First-principles data

| compound | case | theory | remark | result |
|---|---|---|---|---|
| polar orthorhombic (Pca21) Hf0.5Zr0.5O2 with Al on 6.25% of the cation sites and W on 3.12% of the cation sites | stress-free, one quasi-random Zr15Hf14Al2WO64 cell, single domain, axis 1 the long one and 3 along the polarization as counted from fluorite | DFT-LDA | not checked against measurements | substrate-clamped piezoelectric response d33,f along c -4.75 pm/V |
| ZrO2 (polar orthorhombic Pca2₁) doped with La on 6.25% of the cation sublattice and charge-balanced by vacancies on 1.56% of O sites | coherently strained (001) film, +2% biaxial, disorder represented by one Zr30La2O63 quasirandom cell, single ferroelectric domain, 1-axis long, 3-axis parallel to the fluorite-referenced polarization | r²SCAN | not checked against measurements | effective thin-film piezoelectric coefficient d33,f (substrate-clamped, along the surface normal) -6.83 pm/V |
| lanthanum-doped wurtzite GaN (33.3% of cation sites) | (0001)-oriented film at +3% biaxial strain, single Ga32La16N48 special quasirandom structure, monodomain | r²SCAN | the same calculation in r2SCAN+rVV10 missed its lab check | effective thin-film piezoelectric coefficient d33,f (substrate-clamped, along the surface normal) 5.52 pm/V |
| boron-doped wurtzite Al0.67Sc0.33N (16.7% of cation sites) | (0001)-oriented film at -2% biaxial strain, single Al24Sc16B8N48 special quasirandom structure, monodomain | r²SCAN+rVV10 | this method missed its lab check | effective thin-film piezoelectric coefficient d33,f (substrate-clamped, along the surface normal) 7.13 pm/V |
| polar orthorhombic (Pca21) Hf0.5Zr0.5O2 with Gd on 6.25% of the cation sites and compensating vacancies on 1.56% of the O sites | (111) film at -1% biaxial strain, one quasi-random Hf15Zr15Gd2O63 cell, single domain, axis 1 the long one and 3 along the polarization as counted from fluorite | GGA-PBEsol | not checked against measurements | effective thin-film piezoelectric coefficient d33,f (substrate-clamped, along the surface normal) -2.82 pm/V |
| polar orthorhombic (Pca21) ZrO2 with Gd on 6.25% of the cation sites, Ti on 3.12% of the cation sites and compensating vacancies on 1.56% of the O sites | stress-free, one quasi-random Zr29Gd2TiO63 cell, single domain, axis 1 the long one and 3 along the polarization as counted from fluorite | HSE | not checked against measurements | substrate-clamped piezoelectric response d33,f along c -5.56 pm/V |
| scandium-doped wurtzite GaN (33.3% of cation sites) | (0001)-oriented film at -1% biaxial strain, single Ga32Sc16N48 special quasirandom structure, monodomain | r²SCAN | the same calculation in r2SCAN+rVV10 missed its lab check | effective thin-film piezoelectric coefficient d33,f (substrate-clamped, along the surface normal) 5.05 pm/V |
| ZrO2 (polar orthorhombic Pca2₁) doped with Er on 6.25% of the cation sublattice and charge-balanced by vacancies on 1.56% of O sites | coherently strained (001) film, +2% biaxial, disorder represented by one Zr30Er2O63 quasirandom cell, single ferroelectric domain, 1-axis long, 3-axis parallel to the fluorite-referenced polarization | GGA-PBEsol | not checked against measurements | effective thin-film piezoelectric coefficient d33,f (substrate-clamped, along the surface normal) -6.05 pm/V |
| ZrO2 (polar orthorhombic Pca2₁) doped with Gd on 6.25% of the cation sublattice and charge-balanced by vacancies on 1.56% of O sites | coherently strained (001) film, +3% biaxial, disorder represented by one Zr30Gd2O63 quasirandom cell, single ferroelectric domain, 1-axis long, 3-axis parallel to the fluorite-referenced polarization | r²SCAN | not checked against measurements | effective thin-film piezoelectric coefficient d33,f (substrate-clamped, along the surface normal) -7.20 pm/V |
| scandium-doped wurtzite AlN (25% of cation sites) | (0001)-oriented film at -1% biaxial strain, single Al36Sc12N48 special quasirandom structure, monodomain | r²SCAN+rVV10 | not checked against measurements | effective thin-film piezoelectric coefficient d33,f (substrate-clamped, along the surface normal) 7.10 pm/V |
| lutetium-doped wurtzite AlN (33.3% of cation sites) | (0001)-oriented film at +1% biaxial strain, single Al32Lu16N48 special quasirandom structure, monodomain | DFT-LDA | the same calculation in r2SCAN+rVV10 missed its lab check | effective thin-film piezoelectric coefficient d33,f (substrate-clamped, along the surface normal) 13.34 pm/V |
| scandium-doped wurtzite AlN (41.7% of cation sites) | (0001)-oriented film at +1% biaxial strain, single Al28Sc20N48 special quasirandom structure, monodomain | r²SCAN | not checked against measurements; functionals disagree widely | effective thin-film piezoelectric coefficient d33,f (substrate-clamped, along the surface normal) 21.31 pm/V |
| Hf0.5Zr0.5O2 (polar orthorhombic Pca2₁) doped with La on 12.5% of the cation sublattice and charge-balanced by vacancies on 3.12% of O sites | coherently strained (111) film, 0% biaxial, disorder represented by one Hf14Zr14La4O62 quasirandom cell, single ferroelectric domain, 1-axis long, 3-axis parallel to the fluorite-referenced polarization | r²SCAN | not checked against measurements; functionals disagree widely | effective thin-film piezoelectric coefficient d33,f (substrate-clamped, along the surface normal) -2.88 pm/V |
| ZnO in the wurtzite structure | (0001) film with εxx = εyy = -1% in the film plane, single domain | r²SCAN | not checked against measurements; may be wrong, to judge by measurements | effective thin-film piezoelectric coefficient d33,f (substrate-clamped, along the surface normal) 4.74 pm/V |
| Hf0.5Zr0.5O2 (polar orthorhombic Pca2₁) doped with Y on 12.5% of the cation sublattice and charge-balanced by vacancies on 3.12% of O sites | coherently strained (001) film, -2% biaxial, disorder represented by one Hf14Zr14Y4O62 quasirandom cell, single ferroelectric domain, 1-axis long, 3-axis parallel to the fluorite-referenced polarization | r²SCAN+rVV10 | not checked against measurements | effective thin-film piezoelectric coefficient d33,f (substrate-clamped, along the surface normal) -0.53 pm/V |
| magnesium-doped wurtzite ZnO (66.7% of cation sites) | (0001)-oriented film at -2% biaxial strain, single Mg32Zn16O48 special quasirandom structure, monodomain | GGA-PBEsol | the same calculation in r2SCAN+rVV10 missed its lab check | effective thin-film piezoelectric coefficient d33,f (substrate-clamped, along the surface normal) 6.11 pm/V |